Computed values

Within r2SCAN + transition-state theory, a-In-Ga-Zn-O (In:Ga:Zn = 1:3:6) containing an H_i defect (number of atoms: 154, sample index: 4) (remark: a learned potential made the glass; the activation energy is too high, to judge by measurements) is found to have a log10 of the defect's diffusivity in cm²/s (charge +1, at 100 °C) of -14.2, a log10 of the defect's diffusivity in cm²/s (charge +1, at 200 °C) of -11.5, a log10 of the defect's diffusivity in cm²/s (charge +1, at 300 °C) of -9.8 and a log10 of the defect's diffusivity in cm²/s (charge +1, at 400 °C) of -8.6.

Within HSE06 on r2SCAN geometries, an O atom (bonded to 1 Ga and 3 Zn; 2.88 Å from the defect) at an O vacancy holding one H (charge +1; as H on metal; the missing O was bonded to 1 Ga and 2 Zn; nearest metals Ga at 1.5 Å, Zn at 2.0 Å, Zn at 2.6 Å, Ga at 2.9 Å and Ga at 2.9 Å) in melt-quenched amorphous InGaZnO4 (quench rate 3 K/ps) (remark: such values missed their lab check; a learned potential made the glass; includes a lasting rearrangement of the glass) is found to have a quadrupole coupling C_Q of ¹⁷O of 2.65 MHz.

a single Bi adatom on bare AlN(10-10) (unreacted with the surface) was studied in r2SCAN+rVV10 (remark: this method missed its lab check), where its binding energy against the free atom (positive if bound) equals 2.02 eV.

Within LAK on r2SCAN geometries, an O atom (bonded to 1 In, 1 Ga and 2 Zn at 1.83 to 2.21 Å) in amorphous indium gallium zinc oxide with an atomic ratio of In:Ga:Zn = 2:2:1 (pristine structure from quench run 6) (remark: such values missed their lab check; a learned potential made the glass) is found to have a quadrupole coupling C_Q of ¹⁷O of -3.49 MHz.